DFT results

antifluorite potassium selenide, under biaxial strain of -1.5% in the (001) plane | PBEsol | static ε<sub>r</sub>: 6.0
cubic hafnium oxide (Fm-3m, #225) | revPBE | static ε<sub>r</sub>: 44.4 [measured: static permittivity = 22 (single crystal, 298 K, stabilized with 15% yttria)]
MgCdS2 (R-3m), +0.75% biaxial strain in the (0001) plane | PBE | static ε<sub>r</sub>: 26.6
AlGa<sub>2</sub>N<sub>3</sub> (Imm2, #44), ε<sub>biax</sub> = +1.5% in the (001) plane, all other strains zero | PBEsol | static ε<sub>r</sub>: 10.2
ordered Mg<sub>0.5</sub>Zn<sub>0.5</sub>O (R3m, #160), under biaxial strain of -1.5% in the (0001) plane | PBE | static ε<sub>r</sub>: 7.6
w-boron nitride (P6<sub>3</sub>mc, #186), -1.2% axial strain in the [1-100] direction | PBE | static ε<sub>r</sub>: 6.8 [measured: unstrained BN (phase not stated): static permittivity = 4.2 (ceramic, 298 K)]
C3Si (P-4m2), -2% biaxial strain in the (001) plane | RPBE | static ε<sub>r</sub>: 8.9
rock-salt barium telluride, -1.5% axial strain in the [111] direction | PBEsol | static ε<sub>r</sub>: 12.7